breaking of the silicon-silicon bond in Si(SiH₃)₃-SiH₃ (a molecular model of silicon) by the HF₂⁻ ion in water, with 3 extra explicit water molecules and 1 M etchant, via an associative route / ωB97M-V/C-PCM//B3LYP-D4 (remark: this method missed its lab check; the change with temperature is unreliable) / log₁₀(k_TST/s⁻¹) per bond (80 °C, [etchant] = 1 M): -8.8